Simulation summary

Task: estimate the r2SCAN+rVV10 result for a film of Pm3̄m Na₃OCl(100) on Fm3̄m PbSe(100).
Answer: ideal work of separation 1.32 J m-2, minimum atom–atom distance between film and substrate 2.38 angstrom and interfacial dipole -1.68 eV

Task: estimate the r2SCAN+rVV10 result for a film of P6̄m2 TaN(101̄0) on I4̄2d ZnSiAs₂(101) (remark: this method failed a lab check: work of separation).
Answer: ideal work of separation 0.479 J m-2

Q: What does HSE06 with r2SCAN's spin-orbit shift give for WS2 on arsenene?
A: The calculated band gap Eg of arsenene is 2.12 eV and the calculated band gap Eg of WS₂ is 2.04 eV.

Q: What does r2SCAN+rVV10 give for I4/mmm Mn2Au(110) on P63/mmc Co(10-10)?
A: The ideal work of separation is 3.46 J m-2, the minimum atom–atom distance between film and substrate is 2.50 angstrom and the contact potential difference Φ(Mn₂Au) − Φ(Co) is -0.129 eV.

Task: estimate the r2SCAN+rVV10 result for a film of P4₂/mnm MgH₂(101) on I4̄2d CuInSe₂(110), fit 2.
Answer: ideal work of separation 0.702 J m-2, minimum atom–atom distance between film and substrate 1.60 angstrom and interfacial dipole -0.782 eV

Task: estimate the r2SCAN+rVV10 with HSE06 band edges result for a film of P6₃mc ZnO(112̄0) on Pnma BaI₂(100).
Answer: VBM of ZnO relative to BaI₂ -0.635 eV and CBM of ZnO relative to BaI₂ -2.01 eV

Q: What does r2SCAN+rVV10 give for a film of P2₁3 PtAl(110) on R3̄ Ba₂BiSbO₆(112̄0) (remark: this method failed a lab check: work of separation)?
A: The ideal work of separation is 2.14 J m-2.

Q: What does r2SCAN give for LuCoSn [Pnma]?
A: The volume per atom is 19.8 Å³/atom.

Task: estimate the r2SCAN+rVV10 result for WO₃(001) (monoclinic tungsten trioxide type) with an Au(111) overlayer (remark: this method failed a lab check: a work of adhesion's change between two substrates).
Answer: ideal work of separation 0.420 J m-2, min(W_sep, 2γ_metal) 0.417 J m-2 and contact angle (CA) 131 deg

Task: estimate the r2SCAN+rVV10 with HSE06 band edges result for a phosphorene/Bi₂Te₂Se heterobilayer (remark: this method failed a lab check: barrier for holes).
Answer: VBM of Bi₂Te₂Se relative to phosphorene -0.277 eV

Task: estimate the r2SCAN+rVV10 result for Fd-3m LaRu2(110) on Pnma Bi2S3(100) (remark: this method failed a lab check: work of separation).
Answer: ideal work of separation 2.17 J m-2

Task: estimate the r2SCAN+rVV10 result for a film of F4̄3m ZnTe(110) on R3̄m KSmS₂(101̄4).
Answer: ideal work of separation 0.398 J m-2, minimum atom–atom distance between film and substrate 2.38 angstrom and interfacial dipole 1.14 eV

Task: estimate the r2SCAN+rVV10 result for a film of P6₃/mmc Nb₄AlC₃(0001) on I4̄2d AgGaSe₂(110).
Answer: minimum atom–atom distance between film and substrate 2.57 angstrom and interfacial dipole -0.0181 eV

Q: What does r2SCAN+rVV10 with HSE06 band edges give for a film of Fm3̄m KI(110) on P3₂21 SiO₂(011̄1), fit 2?
A: The VBM of KI relative to SiO₂ is 1.87 eV and the CBM of KI relative to SiO₂ is -1.28 eV.

Q: What does r2SCAN+rVV10 give for Pnma TlAgTe(001) on R-3m SnSb2Te4(0001)?
A: The ideal work of separation is 0.318 J m-2, the minimum atom–atom distance between film and substrate is 2.90 angstrom and the interfacial dipole is -0.195 eV.

Task: estimate the r2SCAN+rVV10 with HSE06 band edges result for Fm-3m Na2S(111) on P63/mmc MoSe2(0001).
Answer: VBM of Na₂S relative to MoSe₂ 0.449 eV and CBM of Na₂S relative to MoSe₂ 2.63 eV

Task: estimate the r2SCAN+rVV10 result for a film of Fm3̄m Rb₂S(110) on P2₁/c As₂Se₃(010).
Answer: ideal work of separation 0.400 J m-2, minimum atom–atom distance between film and substrate 2.31 angstrom and interfacial dipole -1.89 eV

Q: What does HSE06 with spin–orbit coupling give for a Ge/SiGe (87.5% Ge) heterostructure on Ge(001)?
A: The CBM of Si₀.₁₂₅Ge₀.₈₇₅ relative to Ge is 0.0164 eV, the VBM of Ge relative to Si₀.₁₂₅Ge₀.₈₇₅ is 0.0793 eV, the calculated band gap Eg of Ge is 0.716 eV and the calculated band gap Eg of Si₀.₁₂₅Ge₀.₈₇₅ is 0.811 eV.

Q: What does r2SCAN+rVV10 give for a film of P6₃/mmc Ti₃Al(0001) on P6₃/mmc MoSe₂(0001) (remark: this method failed a lab check: work of separation)?
A: The ideal work of separation is 1.53 J m-2.

Q: What does r2SCAN give for Al₂Pt₂Sr(001) surface [I4/mmm]?
A: The surface energy per unit area is 1.13 J m-2.

Q: What does r2SCAN+rVV10 give for Fm-3m TiN(100) on Fm-3m Au(100)?
A: The ideal work of separation is 1.68 J m-2, the minimum atom–atom distance between film and substrate is 2.75 angstrom and the contact potential difference Φ(TiN) − Φ(Au) is -2.33 eV.

Task: estimate the r2SCAN+rVV10 result for a film of Immm CsS(010) on I4̄2d CuInS₂(101).
Answer: ideal work of separation 0.549 J m-2, minimum atom–atom distance between film and substrate 2.51 angstrom and interfacial dipole -2.25 eV

Task: estimate the r2SCAN+rVV10 result for a film of P6₃/mmc Co(101̄0) on Pnma LaBO₃(100).
Answer: minimum atom–atom distance between film and substrate 1.99 angstrom and interfacial dipole 1.30 eV

Q: What does r2SCAN give for Al₂O₃ covered by Ru₃Ir (remark: a learned potential made the glass; this method failed a lab check: effective work function on HfO₂)?
A: The effective workfunction Φ_eff is 4.52 eV.

Task: estimate the dielectric-dependent PBE0 result for a film of Hf₀.₈Ho₀.₂O₁.₉ on GaN (remark: a learned potential made the glass; 4f levels left out).
Answer: calculated electronic band gap of the insulating layer 6.10 eV

Q: What does an estimate of the branch point (r2SCAN) give for ZnCd₂S₃ [Imm2]?
A: The branch-point energy relative to the valence band maximum is 1.48 eV.

Task: estimate the r2SCAN+rVV10 with HSE06 band edges result for P21/c Bi2O3(010) on Pbam Ca2SnO4(010).
Answer: VBM of Bi₂O₃ relative to Ca₂SnO₄ 0.709 eV and CBM of Bi₂O₃ relative to Ca₂SnO₄ -0.706 eV

Task: estimate the r2SCAN+rVV10 result for a film of R3̄m PdCoO₂(0001) on R3̄ Y₆WO₁₂(101̄1) (remark: this method failed a lab check: work of separation).
Answer: ideal work of separation 1.97 J m-2

Q: What does r2SCAN+rVV10 with HSE06 band edges give for a film of Fm3̄m KBr(100) on P4₂/mnm SnO₂(100), fit 2?
A: The VBM of KBr relative to SnO₂ is 0.379 eV and the CBM of KBr relative to SnO₂ is 3.04 eV.

Q: What does HSE06 with spin–orbit coupling give for an InAlN (25% In)/In₀.₁₈₇₅Al₀.₃₇₅Ga₀.₄₃₇₅N heterostructure on ZnO(0001)?
A: The CBM of In₀.₁₈₇₅Al₀.₃₇₅Ga₀.₄₃₇₅N relative to In₀.₂₅Al₀.₇₅N is -0.232 eV, the calculated band gap Eg of In₀.₂₅Al₀.₇₅N is 3.56 eV and the calculated band gap Eg of In₀.₁₈₇₅Al₀.₃₇₅Ga₀.₄₃₇₅N is 3.16 eV.

Task: estimate the r2SCAN result for Zr2IrZn [P21/m].
Answer: volume per atom 18.7 Å³/atom

Q: What does r2SCAN+rVV10 with HSE06 band edges give for Fm-3m HfO2(111) on I-42d MgSiAs2(100)?
A: The VBM of HfO₂ relative to MgSiAs₂ is -4.02 eV and the CBM of HfO₂ relative to MgSiAs₂ is -0.340 eV.